[r2SCAN+D3(BJ)] TiSe2 (titanium diselenide) (P63mc): DOS within ~0.2 eV of EF = 0.258 states/eV per atom, GH = 21.60 GPa, E_Hill = 54.29 GPa, ΔE vs. 1T structure = 6.47 meV atom⁻¹, Hill-averaged Poisson ratio = 0.257
[r2SCAN+SOC] CaIrO3 (P6322): DOS within ~0.2 eV of EF = 0.347 states/eV per atom
[HSE06+D3(BJ)] Sn3SeS3Te2 (P3m1): DOS within ~0.2 eV of EF = 0.138 states/eV per atom
[r2SCAN+D3(BJ)] Sr2HfIrO6 (C2/m): DOS within ~0.2 eV of EF = 0.347 states/eV per atom, spin polarization near EF = -90.99 %, maximum local spin moment = 0.519 μB
[r2SCAN] hafnium gallium carbide (Hf5Ga2C3) (R-3m), (10-10) biaxial strain, ε = +0.8%: DOS within ~0.2 eV of EF = 0.245 states/eV per atom, energy difference ΔE with respect to the unstrained lattice = 2.139 meV atom⁻¹, avg. in-plane stress (+ = tension) = 2.793 GPa
[r2SCAN] W6PtRh intermetallic (P4/mmm), -1% [001] uniaxial strain: DOS within ~0.2 eV of EF = 0.845 states/eV per atom, energy difference ΔE with respect to the unstrained lattice = 0.840 meV atom⁻¹, stress along the uniaxial loading direction (positive for tension) = -1.384 GPa
[r2SCAN] TiAgCo2 intermetallic (P4/mmm) (remark: doubtful): DOS within ~0.2 eV of EF = 0.386 states/eV per atom, average band velocity magnitude at EF = 3.303 10⁵ m/s, spin polarization near EF = -57.62 %, GH = 91.20 GPa, E_Hill = 229.0 GPa, elastic modulus C11 = 260.1 GPa
[HSE06] Ta5C4N (R-3m): DOS within ~0.2 eV of EF = 0.299 states/eV per atom
[PBEsol] cobalt nickel antimonide (CoNi6Sb) (P4/mmm), under biaxial strain of +1% in the (110) plane, other dimensions fixed: DOS within ~0.2 eV of EF = 1.300 states/eV per atom, spin polarization near EF = -71.78 %, maximum local spin moment = 1.851 μB, energy difference ΔE with respect to the unstrained lattice = 3.077 meV atom⁻¹, avg. in-plane stress (+ = tension) = 4.398 GPa
[TM] CrMoRu6 intermetallic (P-6m2), +3% [11-20] uniaxial strain: DOS within ~0.2 eV of EF = 1.099 states/eV per atom
[LDA] ruthenium gallium boride (Ru3Ga2B2) (Cmmm): DOS within ~0.2 eV of EF = 0.460 states/eV per atom
[r2SCAN-L] Ti3Ga intermetallic (I4/mmm), (001) biaxial strain, ε = +1%: DOS within ~0.2 eV of EF = 0.922 states/eV per atom, average band velocity magnitude at EF = 2.459 10⁵ m/s
[PBEsol+SOC] ordered Co2Ge0.5Si0.5 (P4/mmm): DOS within ~0.2 eV of EF = 1.525 states/eV per atom, maximum local spin moment = 0.309 μB, highest atom-resolved orbital moment mL in absolute value = 0.031 μB
[optB88-vdW] ClI (P21/c): DOS within ~0.2 eV of EF = 0.538 states/eV per atom
[rev-vdW-DF2] MgScAl6 intermetallic (P4/mmm): DOS within ~0.2 eV of EF = 0.415 states/eV per atom
[PBEsol] barium iridium nickel oxide (Ba2IrNiO6) (Fm-3m) (remark: doubtful): DOS within ~0.2 eV of EF = 0.357 states/eV per atom, GH = 69.66 GPa, E_Hill = 180.9 GPa, elastic modulus C11 = 219.3 GPa, elastic modulus C12 = 114.5 GPa, maximum local spin moment = 1.636 μB
[MS-PBEl] TiTaRe2Mo2 (Imm2), at 5 GPa: DOS within ~0.2 eV of EF = 1.062 states/eV per atom
[LDA] Nb (niobium) (Pm-3n): DOS within ~0.2 eV of EF = 1.469 states/eV per atom
[r2SCAN] TaP (Cmcm), -2% biaxial strain in the (001) plane: DOS within ~0.2 eV of EF = 0.384 states/eV per atom, average band velocity magnitude at EF = 4.922 10⁵ m/s, energy difference ΔE with respect to the unstrained lattice = 13.91 meV atom⁻¹, avg. in-plane stress (+ = tension) = -7.696 GPa
[PBEsol] Mn4Co2GaSi (P-4m2), -1.2% biaxial strain in the (001) plane (remark: doubtful): DOS within ~0.2 eV of EF = 0.515 states/eV per atom, spin polarization near EF = 90.32 %, maximum local spin moment = 2.591 μB, energy difference ΔE with respect to the unstrained lattice = 2.566 meV atom⁻¹, avg. in-plane stress (+ = tension) = -3.216 GPa
[r2SCAN+rVV10] Cu2ZnPbS2Se2 (Fmm2): DOS within ~0.2 eV of EF = 0.283 states/eV per atom
[HSE03+SOC] Sr2PdPtAu2Al4 (Amm2), on the lattice of Ca2PdPtAu2Al4: DOS within ~0.2 eV of EF = 0.429 states/eV per atom
[rVV10] Hf2TiRu intermetallic (P4/mmm): DOS within ~0.2 eV of EF = 1.304 states/eV per atom, average band velocity magnitude at EF = 2.864 10⁵ m/s
[PBEsol] niobium ruthenium germanide (NbRu5Ge4) (P4/mmm), at the lattice parameters of NbRu5Si4: DOS within ~0.2 eV of EF = 0.383 states/eV per atom
[BEEF-vdW] Ti2Cu3Al intermetallic (Cmmm): DOS within ~0.2 eV of EF = 0.722 states/eV per atom, spin polarization near EF = 8.27 %, maximum local spin moment = 0.548 μB
[PBEsol] Mn5Fe intermetallic (Cm), (100) biaxial strain, ε = -0.8%: DOS within ~0.2 eV of EF = 1.190 states/eV per atom, energy difference ΔE with respect to the unstrained lattice = 2.349 meV atom⁻¹, avg. in-plane stress (+ = tension) = -4.749 GPa
[PBEsol] Ca4AuCu3 (Pmm2): DOS within ~0.2 eV of EF = 0.556 states/eV per atom
[PBEsol] FeCo7 intermetallic (Fm-3m), (001) biaxial strain, ε = -1%: DOS within ~0.2 eV of EF = 1.061 states/eV per atom, spin polarization near EF = -65.74 %, maximum local spin moment = 2.470 μB, magnetocrystalline anisotropy energy (MAE, easy axis positive) = -0.003 meV atom⁻¹, MAE density (easy axis if positive) = -0.051 MJ/m³, orbital contribution to the magnetic moment of the most magnetic element = 0.049 μB
[PBEsol] Ti2FeCo2 intermetallic (Immm), -2% [001] uniaxial strain: DOS within ~0.2 eV of EF = 1.190 states/eV per atom, spin polarization near EF = -19.63 %, maximum local spin moment = 1.386 μB, energy difference ΔE with respect to the unstrained lattice = 2.266 meV atom⁻¹, stress along the uniaxial loading direction (positive for tension) = -2.819 GPa
[PBEsol+D3(BJ)] In3GaAs3P (P4/mmm), +2.4% biaxial strain in the (001) plane, other dimensions held: DOS within ~0.2 eV of EF = 0.594 states/eV per atom
[r2SCAN] calcium iron silicide (CaFeSi2) (Cmcm), at the lattice parameters of CaFeGe2: DOS within ~0.2 eV of EF = 0.500 states/eV per atom, maximum local spin moment = 2.376 μB
[r2SCAN] PtPd4Ag3Au intermetallic (Imm2), applied [001]–[100] shear of +1.12%: DOS within ~0.2 eV of EF = 0.502 states/eV per atom, energy difference ΔE with respect to the unstrained lattice = 0.446 meV atom⁻¹, shear stress = 0.796 GPa